Simulation summary

Formula; System; Functional; Remark; Result
OH-terminated amorphous InGaZnO4 (6.9 OH nm⁻²); "C atom (in C8H25N4Zr; bonded to 3 H and N; one of 8 alike) of reacted Zr(NMe2)4 (turned into C8H25N4Zr (with H from the slab, on Ga and O)), surface coverage 0.86 nm⁻²"; PBEsol ΔSCF on r2SCAN+rVV10 geometries; "not checked against measurements; one small patch, and a learned potential made the glass; the surface is metastable, as it has a lower form; other products may be lower"; C 1s CLS (reference: C coordinated to 3 H and 1 N in a free Zr(NMe2)4 molecule) -0.67 eV
amorphous HfO2 surface with an OH density of 6.7 nm⁻²; "HfI4 adsorbed on a full inhibitor layer of butanethiol (bound by BuSH + OH* → C4H9S* + H2O; 3.3 per nm²), less one molecule per cell,, simulation cell cross-section 1.19 nm²"; HSE06-D3(BJ)//r2SCAN+rVV10; "not checked against measurements; one patch of a glass that a learned potential made"; energy of molecular adsorption, with negative values meaning bound -2.02 eV
amorphous SiO2 surface with an OH density of 4.1 nm⁻²; "reaction O-H* + Mo(NtBu)2(NMe2)2 → O-Mo(NtBu)2(NMe2)* + HNMe2 (Mo(NtBu)2(NMe2)2 = bis(tert-butylimido)bis(dimethylamido)molybdenum) at a full inhibitor layer of (dimethylamino)trimethylsilane (bound by SiMe3(NMe2) + H* → SiC3H9* + C2H7N; 2.8 per nm²), simulation cell cross-section 1.45 nm²"; r2SCAN+rVV10; "not checked against measurements; one patch of a glass that a learned potential made; the slab has a lower form"; "energy of the transition state with respect to the separated reactants 1.43 eV; activation barrier relative to the adsorbed state 2.10 eV; adsorbed-product state energy with respect to the isolated reactants 1.38 eV; overall energy change of reaction from isolated reactants to isolated products 0.96 eV"
Ru(CO)5(ads) → Ru(CO)4(ads) + CO(ads) on H-covered Ru(0001), initial H coverage 10.1 atoms nm⁻²; cell cross-section 1.59 nm^2; RPBE//rev-vdW-DF2; the search may have missed a lower arrangement of the layer; "transition-state energy referenced to the vapor-phase reactant -1.63 eV; transition-state destabilization relative to the clean surface, both energies referenced to the gas (positive = less stable) 0.61 eV"